Within r2SCAN, Bi substituting for Ge in Mg2GeO4 (Fd-3m) (1 in 8) is found to have a lattice constant a of 8.327 Å, a mean distance from the doped site to its 4 nearest neighbours of 2.092 Å and a change in volume per atom of 2.900 %.
stannite copper zinc tin sulphide was studied in optB88-vdW, where its computed widest gap near the Fermi level equals 0.336 eV and its computed gap between filled and empty levels equals 0.223 eV.
Ni substituting for Ag in AgAlO2 (P63/mmc) (1 in 8) was studied in r2SCAN, where its net spin moment of the cell equals 1.006 μB and its largest spin moment on one atom equals 0.814 μB.
Within HSE06, V_Pd× in CaMg₁₁Pd (#12) (52-atom cell) is found to have a density of states within about 0.4 eV of the Fermi level of 0.420 states/eV per atom.
Hᵢ× in Ca₂Cu₂AsSb (#187) (24-atom cell) was studied in PBEsol (remark: doubtful: the average over energy may be far from the value at the Fermi level itself, and can even change the other way), where its density of states within about 0.4 eV of the Fermi level equals 0.143 states/eV per atom.
Within mBEEF, Ta₅WRu₄ (#123) is found to have a density of states within about 0.2 eV of the Fermi level of 1.004 states/eV per atom.
Within WC, the Ag₂AuIn (112̄0) surface (#156) (7.5 Å film) is found to have a work function of 4.22 eV.
Pb_In (site 2 of 2) in In₃AlAs₂Sb₂ (#38) (1 in 12) was studied in HSE06 (remark: doubtful: it includes the strain energy of another functional's geometry), where its substitution energy equals 1.26 eV.
Within v2-sregTM, the SrAu₂Al₂ (100) surface (#139) (4.3 Å film) is found to have a density of states within about 0.2 eV of the Fermi level of 0.844 states/eV per atom.
Within PBEsol+DMFT, W₂TiHf₂N₅ (#44) is found to have a largest lasting moment of a d shell in the paramagnet of 0.083 μB, a largest instantaneous moment of a d shell of 1.445 μB and a mass enhancement of the quasiparticles of 1.040.
Cd5SeTe4 (I-4) was studied in PBEsol, where its volume equals 32.9 Å³ per atom.
Within r2SCAN, the Hf₅NbIn₂ (100) surface (#139) (8.7 Å film) is found to have a work function of 4.08 eV.
Within r2SCAN+D3(BJ), Zr2SSe3 (Pmn21) is found to have a lattice constant a of 3.763 Å, a lattice constant b of 6.502 Å, a lattice constant c of 12.38 Å, a density of 4.951 g/cm³, a mean distance to the nearest neighbour of 2.624 Å and a mean distance from S to its 3 nearest neighbours of 2.562 Å.
Within r2SCAN, the Pt₄In (100) surface (#87) (6.3 Å film) is found to have a mean distance to the nearest neighbour of 2.669 Å, a distance between the film's outermost nuclei of 5.046 Å and a shortest distance between two atoms of 2.652 Å.
Ni₂PdCd₄ (#139) was studied in PET-OMat-S (machine-learned potential), where its shear modulus (Hill average) equals 28.90 GPa, its Young's modulus (Hill average) equals 78.42 GPa, its highest zone-centre vibration of the computed cell equals 183.2 cm⁻¹, its Poisson's ratio (Hill average) equals 0.357, its longitudinal speed of sound in a polycrystal equals 3.699 km/s and its transverse speed of sound in a polycrystal equals 1.744 km/s.
A neutral Ta vacancy (site 2 of 3) in Ta3Mo (I4/mmm) (32-atom cell, Mo-rich) was studied in r2SCAN, where its formation energy equals 3.78 eV.
The (100) surface of Ir3Zn7 (C2/m) (13.3 Å film) was studied in MACE-MPA-0 (machine-learned potential), where its surface energy equals 1.51 J/m².
Within HISS+SOC, the Sr₂Pb (001) surface (#62) (5.0 Å film) is found to have an electron affinity of 2.36 eV.
Within r2SCAN+D3(BJ)-ATM, Lu_Sc (14-fold site) in Sc₃Rh₄Zn (#166) (1 in 12) (remark: doubtful: the k-mesh, or the interpolation on it, may be too coarse) is found to have a density of states within about 0.4 eV of the Fermi level of 0.302 states/eV per atom.
Within HSE12s, Ru₄Cu₃Al₇ (#123) is found to have a bulk modulus of 172 GPa.
Within r2SCAN, Cl_S (next to 1 Cu and 3 In) in copper indium disulfide (#160) (1 in 14) is found to have a substitution energy of 1.13 eV.
Within evGW@r2SCAN, a neutral Se-on-S antisite (site 2 of 2) in Cd5S3Se2 (C2) (30-atom cell) is found to have a computed widest gap near the Fermi level of 1.655 eV and a computed gap between filled and empty levels of 1.655 eV.
the Rh₃Ni (111) surface (#221) (4.3 Å film) was studied in HSE06, where its net magnetic moment equals 0.95 μB per atom.
the Sc₅S₂ (001) surface (#15) (6.2 Å film) was studied in r2SCAN, where its surface energy equals 1.29 J/m².
Within PBEsol0, P_S (site 5 of 5) in Cd₆S₅Se (#1) (1 in 10) (remark: doubtful: a hybrid seldom loses a moment, so this one has probably kept a false state from its start) is found to have a computed widest gap near the Fermi level of 1.639 eV, a computed gap between filled and empty levels of 0.000 eV, a net spin moment of the cell of 0.000 μB and a largest spin moment on one atom of 0.000 μB.
the MgSc₅Ni₄ (101) surface (#123) (12.4 Å film) was studied in LDA, where its work function equals 3.36 eV.
Within HSE06, the Pd₆CuZn₂ (100) surface (#69) (4.0 Å film) is found to have a density of states within about 0.2 eV of the Fermi level of 0.259 states/eV per atom.
A 2D form of SbTeCl (#156) (1 layer) was studied in TASK (remark: doubtful), where its ionization potential equals 6.96 eV.
Within HSE06, N_C in AA-stacked graphite (carbon) (1 in 36) (remark: doubtful) is found to have a net spin moment of the cell of 0.000 μB and a largest spin moment on one atom of 0.000 μB.
Within r2SCAN, the (101) surface of TaRh2 (I41/amd) (7.6 Å film) is found to have a surface energy of 2.89 J/m².
Zn substituting for Ga in CaRh3Ga2 (P6/mmm) (1 in 12) was studied in PBEsol, where its density of states within about 0.4 eV of the Fermi level equals 0.615 states/eV per atom.
Mn_Pb in α-plumbous oxide (#129) (1 in 16) was studied in r2SCAN+rVV10 (remark: doubtful: the run may have ended in a false, metastable or unconverged electronic or spin state), where its mean distance from the doped site to its 4 nearest neighbours equals 1.905 Å.